First-principles data

When Ga$_2$Ti$_5$N$_3$ (R-3m) is calculated with BEEF-vdW, the DOS within ~0.4 eV of E$_F$ is 0.474 states/eV per atom.
When a neutral La$_{\mathrm{In}}$ center in In$_3$CuRh$_2$La$_3$ (P31m) (supercell size: 27 atoms) is calculated with N12, the DOS within ~0.4 eV of E$_F$ is 0.670 states/eV per atom.
When a neutral Vac$_{\mathrm{Sb}}$ center (next to 8 Ti and 2 V) in VTi$_{10}$Sb$_5$ (C2) (supercell size: 32 atoms) is calculated with r2SCAN (remark: doubtful: the average over energy may be far from the value at the Fermi level itself, and can even change the other way), the DOS within ~0.4 eV of E$_F$ is 0.970 states/eV per atom.
When a neutral S$_{\mathrm{i}}$ center in In$_4$SnMnS$_8$ (R3m) (supercell size: 28 atoms) is calculated with r2SCAN (remark: not the ground state), the DOS within ~0.4 eV of E$_F$ is 0.124 states/eV per atom, the spin polarization near E$_F$ is 37.26 %, the total spin magnetic moment of the cell is 7.908 μ_B and the largest local magnetic moment (spin contribution) is 4.119 μ_B.